Na2PtSb2 (Cmmm) by r2SCAN+rVV10 => average volume per atom 26.4 Å³/atom